DFT results

Calculations on a (11-20)-oriented Ga3AlP2Sb2 surface (space group P3m1) (slab thickness = 10.2 Å) with DFT (PBEsol) yield an E_vac − E_CBM of 4.0 eV. With HSE06 hybrid DFT, we obtain for the (11-20) surface of HgGeSe (space group P3m1) (9.8 Å film) (remark: doubtful: this k-mesh is coarse for a metal) an E_vac − E_CBM of 3.7 eV. With HSE03, we obtain for an atomically thin sheet of ordered Sn0.8Ge0.2Se2 (space group C2/m) (number of layers: 1) an E_vac − E_CBM of 5.3 eV. With HSE06+D3(BJ), we obtain for an atomically thin sheet of ordered HfS1.4Se0.6 (space group Cm) (number of layers: 1) an E_vac − E_CBM of 4.8 eV. With r2SCAN+SOC, we obtain for a (100)-oriented Cd3Se2Te surface (space group Imm2) (slab thickness = 13.2 Å) an E_vac − E_CBM of 4.2 eV. With SCAN, we obtain for a (11-20)-oriented HgPbO3 surface (space group R-3) (slab thickness = 5.8 Å) an E_vac − E_CBM of 6.2 eV. With HSE06 hybrid DFT, we obtain for the (001) surface of SbVO4 (space group P21/c) (5.2 Å film) (remark: not the ground state; doubtful: this k-mesh is coarse for a metal) an E_vac − E_CBM of 4.5 eV. With r2SCAN meta-GGA, we obtain for a (010)-oriented Ca2N2S surface (space group C2/c) (slab thickness = 5.8 Å) an E_vac − E_CBM of 3.0 eV.